## amorphous ternary oxide containing indium and gallium in a mole ratio of 3 to 1, In atom (bonded to 6 O; 3.66 Å from the defect) at interstitial H (charge -1; as H on metal; nearest metals In at 1.8 Å, In at 2.0 Å, Ga at 2.9 Å, In at 3.1 Å and In at 3.3 Å)
r2SCAN results
remark: not checked against measurements; a learned potential made the glass; usually not the lowest form at this charge; without the cell's charged background, about 0.2 eV higher per unit of positive charge; with the core hole its sign may differ
In 1s XPS binding energy shift (initial-state approximation) referenced to the mean of all In sites in the defect-free film: -0.38 eV
ΔEB(In 1s, initial state) with respect to the same site in the defect-free cell: 0.03 eV

## a-InGaZnO (In:Ga:Zn = 10:1:1), In atom (bonded to 5 O; to 6 O without the defect; 3.21 Å from the defect) at interstitial H (charge -1; as H on metal; nearest metals In at 1.8 Å, In at 2.8 Å, Zn at 2.9 Å, Ga at 3.2 Å and In at 3.2 Å)
r2SCAN results
remark: not checked against measurements; a learned potential made the glass; usually not the lowest form at this charge; includes a lasting rearrangement of the glass; without the cell's charged background, about 0.2 eV higher per unit of positive charge; with the core hole its sign may differ
In 1s XPS binding energy shift (initial-state approximation) referenced to the mean of all In sites in the defect-free film: 0.43 eV
ΔEB(In 1s, initial state) with respect to the same site in the defect-free cell: 0.27 eV

## amorphous In-Zn oxide (In:Zn = 2:1), In atom (bonded to 4 O; 3.71 Å from the defect) at an O vacancy (charge 0; the missing O was bonded to 4 In; nearest metals In at 1.7 Å, In at 2.4 Å, In at 2.5 Å, In at 2.8 Å and Zn at 3.7 Å)
r2SCAN results
remark: not checked against measurements; a learned potential made the glass; includes a lasting rearrangement of the glass; with the core hole its sign may differ
In 1s XPS binding energy shift (initial-state approximation) referenced to the mean of all In sites in the defect-free film: 0.71 eV
ΔEB(In 1s, initial state) with respect to the same site in the defect-free cell: 0.33 eV

## amorphous-phase In2O3, In atom (bonded to 4 O and 1 H; to 5 O without the defect; 2.08 Å from the defect) at an O vacancy holding one H (charge +1; as H on metal; the missing O was bonded to 4 In; nearest metals In at 2.2 Å, In at 2.3 Å, In at 2.3 Å, In at 2.6 Å and In at 3.9 Å)
r2SCAN results
remark: not checked against measurements; a learned potential made the glass; without the cell's charged background, about 0.2 eV higher per unit of positive charge; with the core hole its sign may differ
In 1s XPS binding energy shift (initial-state approximation) referenced to the mean of all In sites in the defect-free film: 0.12 eV
ΔEB(In 1s, initial state) with respect to the same site in the defect-free cell: 0.40 eV